Calculated properties

According to vdW-DF2, the tetragonal PdNb2Si2 (1 0 0) surface (space group #127) (15.9 Å thick layer) (remark: doubtful: it includes the strain energy of another functional's geometry) has a γ_surf of 1.81 J m-2. At the GGA-PBEsol level, the (010) surface of Li2PbGeS3Se (space group Cm) (18.4 Å film) shows a γ_surf of 0.38 J m-2. At the HSE06 hybrid DFT level, the (11-20) surface of PtFeO2 (space group R-3m) (4.2 Å film) (remark: doubtful: it includes the strain energy of another functional's geometry) shows a γ_surf of 1.50 J m-2. At the DFT-LDA level, the (100) surface of Ni5Ga2Sb (space group I4/mmm) (3.7 Å film) (remark: doubtful: it includes the strain energy of another functional's geometry) shows a γ_surf of 1.72 J m-2. At the HSEsol+SOC level, the trigonal IrLiRb2H6 (11-20) surface (space group #164) (11.8 Å thick layer) (remark: doubtful: it includes the strain energy of another functional's geometry) shows a γ_surf of 0.32 J m-2. At the GGA-PBEsol level, the (001) surface of Nb3N (space group Pnma) (8.1 Å film) shows a γ_surf of 2.81 J m-2. According to MACE-MPA-0 (machine-learned potential), the tetragonal GaPdMg (1 0 0) surface (space group #107) (6.5 Å thick layer) has a γ_surf of 1.10 J m-2. According to PET-OMAD-S (machine-learned potential), the orthorhombic ZnO (0 0 1) surface (space group #62) (5.2 Å thick layer) has a γ_surf of 0.45 J m-2. At the r2SCAN meta-GGA level, the cubic HgTb (1 1 0) surface (space group #221) (5.2 Å thick layer) shows a γ_surf of 0.67 J m-2. At the HSE03 level, the tetragonal AuNbZr2 (1 1 0) surface (space group #123) (7.3 Å thick layer) (remark: doubtful: it includes the strain energy of another functional's geometry) shows a γ_surf of 1.80 J m-2. At the r2SCAN meta-GGA level, the (001) surface of SrMgAu (space group Pnma) (13.4 Å film) shows a γ_surf of 0.71 J m-2. At the DFT-LDA level, the orthorhombic PdCrAs (0 1 0) surface (space group #62) (7.5 Å thick layer) (remark: doubtful: it includes the strain energy of another functional's geometry) shows a γ_surf of 1.56 J m-2. At the HSE06 hybrid DFT level, the (110) surface of Ti3Ru2 (space group P4/mmm) (8.6 Å film) (remark: doubtful: it includes the strain energy of another functional's geometry) shows a γ_surf of 2.63 J m-2. At the HSE06 hybrid DFT level, the rhombohedral AlPd4YMg2 (10-10) surface (space group #166) (3.9 Å thick layer) (remark: doubtful: it includes the strain energy of another functional's geometry) shows a γ_surf of 1.26 J m-2. According to GGA-PBEsol, the hexagonal Ru3Sc3BP2 (10-10) surface (space group #189) (5.6 Å thick layer) has a γ_surf of 2.28 J m-2. At the GGA-PBEsol level, the tetragonal CuNi2Mn (1 0 0) surface (space group #139) (7.2 Å thick layer) shows a γ_surf of 2.40 J m-2.